Simulation summary

monoclinic calcium yttrium zirconium arsenide (CaY2ZrAs4) (P2/m), Si_As (next to 1 Ca, 3 Y and 2 Zr), 1 out of 16 by SOGGA (remark: doubtful: it includes the strain energy of another functional's geometry) -> substitution energy 1.9 eV
triclinic RuSi4P4 (P1), As_P (site 4 of 4), 1 out of 24 by HSE06 (remark: doubtful: it includes the strain energy of another functional's geometry) -> substitution energy 0.5 eV
orthorhombic CdCu2SiS4 (Pmn21), Mn_Si, 1 out of 4 by r2SCAN -> substitution energy 0.5 eV
tetragonal Ru-Ni-Al compound Ru3NiAl4 (I4/mmm), Pt_Ni, 1 out of 4 by HSE06 (remark: doubtful: it includes the strain energy of another functional's geometry) -> substitution energy -1.3 eV
tetragonal copper cadmium germanium selenide, Hg_Cd, 1 out of 5 by PBEsol -> substitution energy 0.7 eV
orthorhombic cobalt hafnium zirconium silicide (Co6Hf2ZrSi6) (Fmmm), Ga_Si (site 2 of 2), 1 out of 18 by r2SCAN+rVV10 -> substitution energy 1.2 eV
trigonal Zr-Ru-Bi compound Zr6RuBi2 (P31m), Ti_Zr (13-fold site), 1 out of 18 by r2SCAN+SOC (remark: doubtful: it includes the strain energy of another functional's geometry) -> substitution energy 0.7 eV
rhombohedral ZnLaSbS (R-3m), Hf_La, 1 out of 8 by PBEsol -> substitution energy 2.3 eV
hexagonal V5BGe3 (P63/mcm), Al_B, 1 out of 4 by LDA (remark: doubtful: it includes the strain energy of another functional's geometry) -> substitution energy 2.2 eV
tetragonal niobium copper silicide (Nb4CuSi) (P4/mcc), Au_Cu, 1 out of 4 by r2SCAN -> substitution energy 0.0 eV
RuAl2 (I4/mmm), Rh substituting for Al, 1 in 18 by HSE06 (remark: doubtful: it includes the strain energy of another functional's geometry) -> substitution energy 0.8 eV
orthorhombic BiAgSBr2 (Cmcm), Cl_S, 1 out of 6 by rVV10 -> substitution energy 0.0 eV
triclinic beryllium mercury sulfide (BeHg3S4) (P1), Sb_Hg (site 3 of 3), 1 out of 12 by r2SCAN+SOC (remark: doubtful: it includes the strain energy of another functional's geometry) -> substitution energy 1.5 eV
trigonal calcium copper zinc antimonide (Ca3Cu2Zn2Sb4) (P-3m1), Cd_Zn, 1 out of 6 by rev-vdW-DF2 (remark: doubtful: it includes the strain energy of another functional's geometry) -> substitution energy 0.1 eV
orthorhombic MoP2 (molybdenum diphosphide) (Cmc21), In_Mo, 1 out of 12 by r2SCAN -> substitution energy 4.4 eV
monoclinic Ga2In4PAs5 (C2), Pb_In (next to 3 As and 1 P), 1 out of 12 by HSE06 (remark: doubtful: it includes the strain energy of another functional's geometry) -> substitution energy 1.6 eV